calcium stannate (CaSnO3) in Cmcm, #63, +2% uniaxial strain along [100] by DFT (r2SCAN) → longest distance from Sn to its first shell of neighbours 2.120 Å, mean transverse strain -0.311 %
tin telluride (SnTe) in Pnma, #62, at 1 GPa by r2SCAN+rVV10 → longest distance from Sn to its first shell of neighbours 2.981 Å, change in volume -3.667 %
Sn2TaNbO7 in Cm, +3% uniaxial strain along [001] by DFT (r2SCAN) (remark: doubtful: two programs disagree under PBEsol) → longest distance from Sn to its first shell of neighbours 2.731 Å
ordered Si0.5Ge0.125Sn0.375 in P2, #3, +1.2% uniaxial strain along [001] by DFT (r2SCAN) → longest distance from Sn to its first shell of neighbours 2.732 Å, mean transverse strain -0.336 %
Cu2CdSnS2Te2 in Fmm2, #42 by DFT (r2SCAN) → longest distance from Sn to its first shell of neighbours 2.746 Å
Ca2Sn3O8 in C2/m, -2% uniaxial strain along [010] by DFT (r2SCAN) → longest distance from Sn to its first shell of neighbours 2.141 Å, mean transverse strain 0.608 %
BaSnZnSb2 in Cmc21, #36, at 2 GPa by DFT (r2SCAN) → longest distance from Sn to its first shell of neighbours 2.981 Å, change in volume -5.119 %
ordered Sn0.5Ge0.4Si0.1 in Imm2, #44, at 6 GPa by DFT (r2SCAN) → longest distance from Sn to its first shell of neighbours 2.703 Å, change in volume -8.502 %